Task: estimate the PBEsol ΔSCF on r2SCAN+rVV10 geometries result for a surface Al atom (bonded to 4 O and F, and to O of the adsorbate; 1.9 Å below the adsorbate-free surface's top heavy atom) beside intact adsorbed N2O on amorphous Al2O3 with 7.2 F per nm² (coverage 0.90 per nm²) (remark: its lab check passed, but had no case like this; one small patch, and a learned potential made the glass; the surface is metastable, as it has a lower form).
Answer: ΔE_B(Al 2p3/2) relative to the substrate line 0.82 eV